{"compound": "CaWO4", "space_group": "I41/amd", "method": "r²SCAN", "modulus of rigidity (G) [GPa]": 29.2, "Young's modulus [GPa]": 78.3, "Poisson's ratio": 0.34, "mass per unit volume [g/cm3]": 5.30, "inverse volume compressibility [GPa]": 80.8, "universal elastic anisotropy index": 2.1, "observed": "CaWO4 (I41/a): Young's modulus 96 GPa, bulk modulus 78 GPa; CaWO4 (scheelite, I41/a): density 6.1 g/cm³ (synthetic); CaWO4 (tetragonal, I41/a): shear modulus 37.23 GPa (293 K, Hill average of single-crystal elastic constants), Poisson's ratio 0.293 (295 K, Hill average of measured adiabatic single-crystal elastic constants)"}
{"compound": "Cs2U(BO3)2", "space_group": "R-3m", "method": "HSE06", "largest sphere-integrated U moment magnitude [μB]": 1.70}